First-principles data

1. WVSe2Te2, sheet, +6% uniaxial strain along a shortest lattice vector: DFT-PBEsol (remark: doubtful) elastic strain energy 17.10 meV atom⁻¹
2. monoclinic Sn2Zn2SSe3 (Pm, #6), pressure: 2 GPa: rev-vdW-DF2 directionally averaged hole effective mass (harmonic mean) 0.803 m_e